Q: What does RPBE//r²SCAN+rVV10 give for the reaction N2H4 → NHNH2* + H* (dissociative adsorption) on clean (-111) face of m-ZrO2 (simulation box cross-sectional area: 1.33 nm2) (remark: r2SCAN+rVV10 missed its lab check on barriers; a higher saddle may lie on the way)?
A: The activation barrier (from the adsorbed state) is 0.87 eV, the transition-state energy (relative to the separated reactants) is 0.03 eV and the reverse barrier is 0.25 eV.

Task: estimate the PBEsol ΔSCF on r²SCAN+rVV10 geometries result for an N atom (in C7H19N2Sn; bonded to 2 C and Sn, and to Zn of the surface; one of 2 alike) of the adsorbed product of the step O-H* + Sn(iPr)(NMe2)3 → O-Sn(iPr)(NMe2)2* + HNMe2 on hydroxyl-covered wurtzite-type ZnO(0001) bearing 5.6 bridge-bonded OH groups per square nanometer (at a coverage of 0.92/nm²) (remark: its lab check passed, but had no case like this; the slab has an unscreened polarization field; the slab's own field lowers the top's lines by roughly 0.2 eV against the substrate's; the product may have lower forms).
Answer: core-level N 1s binding energy (from the vacuum level of the adsorbate-free surface, calibrated to one measured line) 401.59 eV

Q: What does r²SCAN+rVV10 give for the band of the wag of CH2 bonded to two C (mixed with the twist of CH2 bonded to two C; C-C stretch of CH2 bonded to two C; the lower in wavenumber of 2 such; one mode per cell) at the reacting site after the step Ru(chd)(CO)3 → Ru(chd)(CO)2* + CO (chd = 1,3-cyclohexadiene) on α-cristobalite SiO2(101) slab bearing 4.9 single silanols (≡Si-OH) per square nanometer of surface (computational cell 1.6 nm² in area) (remark: such values missed their lab check in r2SCAN+rVV10; the product may have lower forms)?
A: The harmonic wavenumber is 1273 cm-1.

Q: What does ωB97X-D3(BJ) give for the gas-phase reaction between Ga(CH3)3 and atomic O yielding Ga(CH2)(CH3)2 and OH by abstraction?
A: The C-H distance (reacting bond in the first reactant) is 1.10 Å, the C-H Mayer bond order (reacting bond in the first reactant) is 0.95, the Hirshfeld charge on the Ga in the first reactant is 0.52 e and the Hirshfeld charge on the C at the reaction site in the first reactant is -0.29 e.

Task: estimate the rev-vdW-DF2 result for an antiparallel bilayer of BN sliding from Ab Ba to Ab Cb stacking (stacking written from the bottom layer up, anion sites capitalized) (remark: not checked against measurements).
Answer: peak interlayer shear stress (out of Ab Ba stacking) 291 MPa

Q: What does ωB97M-V/SMD//B3LYP-D4 give for the first intermediate in the aqueous cleavage of the Si-O bond of Si(OSi(OH)3)(OH)2-OSi(OH)3 (a cluster model of SiO2) by HF2⁻ (3 further explicit waters, etchant at 1 mol/L, associative path; at this point: adduct)?
A: The Si-O Wiberg bond order (bond to the leaving group) is 0.67.

Q: What does LAK on r²SCAN geometries give for 4H-SiC (P63mc) with O on 6.25% of the Si sites (3.0×10²¹ cm⁻³) (periodic array of neutral dopants, site beside 4 C (quasi-cubic), at the undoped r2SCAN lattice, site symmetry m, no spin-orbit coupling) (remark: not checked against measurements; the structure may be peculiar to so small a cell; another form is close in energy, and other methods may prefer it; the valence band edge is ill-defined)?
A: The shift on doping of the lowest level into which the valence band edge splits is -0.396 eV, the spectral weight of the lowest level into which the valence band edge splits is 14 %, the shift on doping of the second-lowest level into which the valence band edge splits is -0.324 eV, the spectral weight of the second-lowest level into which the valence band edge splits is 8 %, the shift on doping of the third-lowest level into which the valence band edge splits is 0.006 eV and the spectral weight of the third-lowest level into which the valence band edge splits is 30 %.

Task: estimate the PBEsol result for the band of the O-H stretch of weakly hydrogen-bonded OH bonded to two Al (the lower in wavenumber of 2 such; one mode per cell) at the reacting site before the step O-H* + O-SiMe2(NMe2)* → (O)2SiMe2* + HNMe2 (earlier: SiMe2(NMe2)2 binds at O-H and loses NMe2 as HNMe2) on hydroxylated (0001) surface of α-Al2O3 at a bridging OH coverage of 15.3 nm⁻² (computational cell 1.4 nm² in area) (remark: such values missed their lab check in r2SCAN+rVV10).
Answer: harmonic wavenumber 3724 cm-1